Computed values

Compound & Case & experimental value & Theory & Conduction band minimum below the vacuum level [eV] \\
\hline
t-ZrO$_{2}$ & (100) surface, terminated by half a layer of ZrO$_{2}$, with ZrO$_{2}$ beneath, from the bulk band edges & ZrO2 (phase not stated): electron affinity 2.5 eV & DFT-r2SCAN & 1.99 \\